Simulation summary

compound, symmetry, system, method, remark, result, experiment
Sr2FeZnO6, "Fm-3m, cubic", at 3 GPa, r2SCAN, -, optical reflectivity at a wavelength of 589 nm 44.71 %; optical constant n at 589 nm 3.461; extinction coefficient k at 589 nm 2.267; optical constant n at 193 nm 1.266; extinction coefficient k at 193 nm 0.309, -
RuAl2, "I4/mmm, tetragonal", +1% uniaxial strain along [110], PBEsol, -, optical reflectivity at a wavelength of 589 nm 44.50 %; optical constant n at 589 nm 4.832; extinction coefficient k at 589 nm 0.901; optical constant n at 193 nm 2.152; extinction coefficient k at 193 nm 2.945, -
Cu4Al, "P213, cubic", -, PBEsol+D3(BJ), -, optical reflectivity at a wavelength of 589 nm 67.62 %; optical constant n at 589 nm 2.289; extinction coefficient k at 589 nm 4.178; optical constant n at 193 nm 1.057; extinction coefficient k at 193 nm 1.786, -
RuNiAu5Al, "Pmm2, orthorhombic", -, r2SCAN, -, optical reflectivity at a wavelength of 589 nm 60.96 %; optical constant n at 589 nm 3.086; extinction coefficient k at 589 nm 3.863; extinction coefficient k at 193 nm 1.764, -
Ni7GeAs2, I4/mmm, -, PBEsol, -, optical reflectivity at a wavelength of 589 nm 63.31 %; optical constant n at 589 nm 2.111; extinction coefficient k at 589 nm 3.652; optical constant n at 193 nm 1.620; extinction coefficient k at 193 nm 1.800, -
In4Bi, "P-3m1, trigonal", +1.2% shear strain between [0001] and [11-20], PBEsol, -, optical reflectivity at a wavelength of 589 nm 86.73 %; optical constant n at 589 nm 1.531; extinction coefficient k at 589 nm 6.304; optical constant n at 193 nm 0.150; extinction coefficient k at 193 nm 1.896, -
MnAu5, "Pmmn, orthorhombic", spins alternating (010) planes, PBEsol, -, optical reflectivity at a wavelength of 589 nm 70.95 %; optical constant n at 589 nm 1.830; extinction coefficient k at 589 nm 4.145; optical constant n at 193 nm 1.519; extinction coefficient k at 193 nm 1.469, -
Ir2HgGa, "P42/mmc, tetragonal", -, PBEsol, doubtful, optical reflectivity at a wavelength of 589 nm 51.13 %; optical constant n at 589 nm 3.073; extinction coefficient k at 589 nm 2.926; optical constant n at 193 nm 2.203, -
Hf2VAl, P4/mmm, -, r2SCAN, "doubtful: the cells may be in different spin or electronic states, so their differences needn't come from the stated change", optical reflectivity at a wavelength of 589 nm 50.93 %; optical constant n at 589 nm 4.199; extinction coefficient k at 589 nm 2.683; optical constant n at 193 nm 1.252; extinction coefficient k at 193 nm 1.992, -
TaCu5, "C2/m, monoclinic", -, r2SCAN, -, optical reflectivity at a wavelength of 589 nm 60.46 %; optical constant n at 589 nm 2.556; extinction coefficient k at 589 nm 3.635; optical constant n at 193 nm 1.375; extinction coefficient k at 193 nm 1.930, -
ordered Au2Te0.5Se2.5, "I4/m, tetragonal", on the lattice of Ag4TeSe5, PBEsol, -, optical reflectivity at a wavelength of 589 nm 78.83 %; optical constant n at 589 nm 1.770; extinction coefficient k at 589 nm 5.076; optical constant n at 193 nm 0.849; extinction coefficient k at 193 nm 1.615, -
Ca2GeSe4, "Cmmm, orthorhombic", on the lattice of Ca2SnSe4, r2SCAN, -, optical reflectivity at a wavelength of 589 nm 19.05 %; optical constant n at 589 nm 2.466; extinction coefficient k at 589 nm 0.415; optical constant n at 193 nm 2.047; extinction coefficient k at 193 nm 2.088, -
Ca3CoO6, "Fm-3m, cubic", -, PBEsol, -, optical reflectivity at a wavelength of 589 nm 10.36 %; optical constant n at 589 nm 1.933; extinction coefficient k at 589 nm 0.151; optical constant n at 193 nm 1.988; extinction coefficient k at 193 nm 1.378, -
Ba2BiTaO6, C2/m, +0.75% uniaxial strain along [001], G0W0+BSE, -, optical reflectivity at a wavelength of 589 nm 16.84 %; optical constant n at 589 nm 2.392, -
Ba2RuPbS6, "P4/mmm, tetragonal", -, SCAN+rVV10, -, optical reflectivity at a wavelength of 589 nm 28.28 %; optical constant n at 589 nm 1.823; extinction coefficient k at 589 nm 1.482; optical constant n at 193 nm 1.655; extinction coefficient k at 193 nm 1.534, -
Ni2In-type strontium fluoride, "P63/mmc, hexagonal", at 6 GPa, HSE06+BSE, -, optical reflectivity at a wavelength of 589 nm 6.071 %; optical constant n at 589 nm 1.654; optical constant n at 193 nm 1.890; extinction coefficient k at 193 nm 0.000, "SrF2 (Fm-3m): refractive index = 1.438 (single crystal, at 589 nm, undoped, refractometer)"
Ti3Rh2Cu2Al, "Pmm2, orthorhombic", +0.8% biaxial strain in the (001) plane, r2SCAN, -, optical reflectivity at a wavelength of 589 nm 52.48 %; optical constant n at 589 nm 3.200; extinction coefficient k at 589 nm 3.049; optical constant n at 193 nm 1.247; extinction coefficient k at 193 nm 2.125, -
PdNi2B, Cmcm, -1% biaxial strain in the (001) plane, PBEsol, -, optical reflectivity at a wavelength of 589 nm 63.48 %; optical constant n at 589 nm 2.198; extinction coefficient k at 589 nm 3.721; optical constant n at 193 nm 1.548; extinction coefficient k at 193 nm 1.784, -
TaNi6Cd, "P4/mmm, tetragonal", -, r2SCAN, -, optical reflectivity at a wavelength of 589 nm 65.17 %; extinction coefficient k at 589 nm 4.236; optical constant n at 193 nm 1.175; extinction coefficient k at 193 nm 2.073, -
Ba2FePbS6, "P4/mmm, tetragonal", -, SCAN, -, optical reflectivity at a wavelength of 589 nm 40.86 %; optical constant n at 589 nm 1.659; extinction coefficient k at 589 nm 2.038; optical constant n at 193 nm 1.796; extinction coefficient k at 193 nm 1.492, -
In2ZnSiO4, C2/m, -, PBEsol, -, optical reflectivity at a wavelength of 589 nm 39.03 %; optical constant n at 589 nm 2.939; extinction coefficient k at 589 nm 1.941; optical constant n at 193 nm 1.578; extinction coefficient k at 193 nm 1.014, -
Ag8Al, C2/m, -, r2SCAN, -, optical reflectivity at a wavelength of 589 nm 91.47 %; optical constant n at 589 nm 0.386; extinction coefficient k at 589 nm 4.024; optical constant n at 193 nm 1.021; extinction coefficient k at 193 nm 1.338, -
B19 TiPt, "Pmma, orthorhombic", "+4.5% uniaxial strain along [010], other dimensions held", SG4, -, optical reflectivity at a wavelength of 589 nm 49.34 %; optical constant n at 589 nm 3.454; extinction coefficient k at 589 nm 2.727; optical constant n at 193 nm 1.379; extinction coefficient k at 193 nm 2.427, -
MgGa2SnN4, Amm2, -, PBEsol, -, optical reflectivity at a wavelength of 589 nm 20.87 %; optical constant n at 589 nm 2.635; extinction coefficient k at 589 nm 0.325; optical constant n at 193 nm 2.532; extinction coefficient k at 193 nm 1.578, -
Cu4Ag3Sn3, "P3m1, trigonal", on the lattice of Cu4In3Sn3, r2SCAN, -, optical reflectivity at a wavelength of 589 nm 81.16 %; optical constant n at 589 nm 1.136; extinction coefficient k at 589 nm 4.422; optical constant n at 193 nm 0.742; extinction coefficient k at 193 nm 1.630, -
Ba2Sc2Sn2O, "I4/mmm, tetragonal", -, WC, -, optical reflectivity at a wavelength of 589 nm 41.69 %; extinction coefficient k at 589 nm 2.186; optical constant n at 193 nm 0.954; extinction coefficient k at 193 nm 1.554, -
gallium (Ga), "Pa-3, cubic", -, WC, -, optical reflectivity at a wavelength of 589 nm 93.55 %; optical constant n at 589 nm 0.889; extinction coefficient k at 589 nm 7.180; optical constant n at 193 nm 0.133; extinction coefficient k at 193 nm 2.164, "Ga (phase not stated): refractive index = 1.26 (at 436 nm, solid, melted between cover glasses and recrystallised)"
Pd6Cu2B, Fm-3m, -, PBEsol, -, optical reflectivity at a wavelength of 589 nm 64.31 %; optical constant n at 589 nm 2.178; extinction coefficient k at 589 nm 3.783; extinction coefficient k at 193 nm 1.576, -
TaMnNi5Rh, "Pmmm, orthorhombic", +1.6% uniaxial strain along [010], r2SCAN, -, optical reflectivity at a wavelength of 589 nm 62.62 %; optical constant n at 589 nm 4.570; extinction coefficient k at 589 nm 4.228; optical constant n at 193 nm 1.111; extinction coefficient k at 193 nm 2.192, -
Pb3SnSe3Te, Amm2, -, PBEsol, -, optical reflectivity at a wavelength of 589 nm 64.57 %; optical constant n at 589 nm 5.597; extinction coefficient k at 589 nm 4.435; optical constant n at 193 nm 1.357; extinction coefficient k at 193 nm 1.421, -
Ti2PSb, P63/mmc, -2% uniaxial strain along [11-20], PBEsol, -, optical reflectivity at a wavelength of 589 nm 42.69 %; optical constant n at 589 nm 3.101; extinction coefficient k at 589 nm 2.197; optical constant n at 193 nm 1.700; extinction coefficient k at 193 nm 2.399, -
Zr5Cu3, P4/mmm, +1.5% biaxial strain in the (001) plane, r2SCAN, -, optical reflectivity at a wavelength of 589 nm 55.69 %; optical constant n at 589 nm 3.068; extinction coefficient k at 589 nm 3.339; optical constant n at 193 nm 1.181; extinction coefficient k at 193 nm 1.978, -